Crystal; Space group; Case; Method; Remark; Result
CrI3; -; sheet; r²SCAN; -; maximum spin magnetic moment on a single atom 2.959 μB
WSSe; -; neutral S-on-Se antisite in a sheet, 36-atom cell, from the pure elements; PBE; doubtful: it includes the strain energy of another functional's geometry; formation energy -0.80 eV
In2AlPAs2; #8; -; RPBE; -; "calculated widest DOS gap near the Fermi level E_F 0.616 eV; calculated energy gap between occupied and unoccupied states 0.616 eV"
Re3MoO12; #123; -; r²SCAN; -; "a 5.311 Å; unit cell dimension c 7.514 Å"
η-AuSn4; #68; (001) slab, 6.4 Å slab; r²SCAN; -; vacuum work function 4.16 eV
Hf2CoAuSn2; R3m; (11-20) surface, 4.4 Å film; PBEsol; -; calculated lowest direct band-gap energy E_dir 0.166 eV
ordered AgBr0.5Cl0.5; #123; -; SevenNet-0 (machine-learned potential); -; enthalpy of mixing ΔH_mix from the Fm-3m end members AgBr and AgCl 0.754 meV atom⁻¹
AgBiS2; #166; (11-20) slab, 4.0 Å slab; PBE; -; calculated lowest direct band-gap energy E_dir 1.447 eV